Calculated properties

Compound & Space group & System & Theory & Remark & Result \\
\hline
Al(N(CH3)2)F2 adsorbed on Al-terminated NiAl(100) & - & - & detailed balance with unit sticking on r2SCAN+rVV10//rev-vdW-DF2 & the same calculation in rev-vdW-DF2 missed its lab check on binding energies & desorption rate constant at 200 °C, log10(k/s⁻¹) -17.0; desorption rate constant at 300 °C, log10(k/s⁻¹) -10.9; desorption rate constant at 400 °C, log10(k/s⁻¹) -6.6 \\
B diffusion along the coincidence interface of W(110) with N-terminated TiN(111) & - & matched at 14:13 surface cells, rotated by 0.8°, TiN strained by 0.8% and -2.2% & r2SCAN meta-GGA & this method missed its lab check; an idealized interface & Q along [-111] (formation + migration) 2.90 eV; Q along [1-12] (formation + migration) 2.90 eV; activation energy in the easiest direction minus the bulk value 1.20 eV; difference between grain-boundary and bulk activation energies plus segregation energy (lowest-barrier direction) -0.88 eV \\
aqueous Ti-O scission with F⁻ as the etching species (Ti(OH)$_{3}$-OTi(OH)$_{3}$ cluster for TiO$_{2}$) & - & 2 further explicit waters, etchant at 1 mol/L, an alternative to the lowest path found, a path on which the metal first binds the new group & LC-ωPBE-D3(BJ)/SMD//B3LYP-D4 & this method missed its lab check; the metal has fewer neighbors than in many solids, so may react far more easily than its film; the metal may hold too few waters; ωB97M-V's barriers on metals are below measured ones; forms with a further bridge, which can be much lower, were left out & Gibbs energy of activation at 25 °C taken as the largest increase from the reactants or any preceding minimum 52.1 kJ mol⁻¹ \\
non-polar orthorhombic (Pbcn) HfO2 with La on 12.5% of the cation sites and compensating vacancies on 3.12% of the O sites, with the dopants clustered on neighbouring sites & - & stress-free, Hf28La4O62 cell & r2SCAN+rVV10 & - & average AIM (Bader) charge of La 2.12 e; average AIM (Bader) charge of Hf 2.73 e; average AIM (Bader) charge of O -1.37 e \\
clean W(110) & - & F atom (bonded to 2 W of the surface; one of 3 alike) of the adsorbed product of the step WF4* → WF3* + F* (earlier: WF6 dissociates at its bond to F, then the fragment gives F to the face), coverage 0.88 per nm² & PBEsol ΔSCF on r2SCAN+rVV10 geometries & its lab check passed, but had no case like this; the product may have lower forms & E$_{B}$(F 1s) (E$_{F}$ = 0, calibrated to one experimental line) 684.53 eV \\
gas-phase oxidative addition of H$_{2}$S to RhCl(CO) to form RhH(SH)Cl(CO) & - & - & CCSD(T)//ωB97X-D3(BJ) & the same calculation in ωB97M-V missed its lab check on activation energies; its basis overbinds saddles with such heavy atoms, so the barrier is probably too low & enthalpy of the singlet transition state relative to the separated reactants at 298 K -93.0 kJ mol⁻¹ \\
In-Ga-Zn oxide (amorphous, 1:3:2 metal atomic ratio) & - & Ga atom (neighbours O at 1.88, 1.88 and 1.90 Å; nearest metal Zn at 2.98 Å; 2.13 Å from the defect) with the most spin in its sphere at an O vacancy holding one H (charge 0; as H on metal; the missing O was bonded to 2 Ga and 1 Zn; nearest metals Ga at 2.0 Å, Zn at 2.0 Å, Ga at 2.1 Å, Ga at 3.4 Å and Zn at 3.9 Å) & r2SCAN meta-GGA & a learned potential made the glass; this form is never the stable one in HSE06 & l = 0 component of the spin population in the atom's PAW augmentation sphere 0.200 electrons; α minus β p-electron population in the atom's PAW sphere 0.147 electrons; d contribution to the atomic spin moment inside the PAW sphere -0.005 electrons \\
C & Fd-3m & Ir on C's site, net spin 1 μB at charge 0 and 0 μB at charge -1 & HISS & - & total mass-weighted distortion ΔQ (0/-1) 1.74 amu^½ Å; maximum atomic displacement between charge states 0 and -1 0.12 Å \\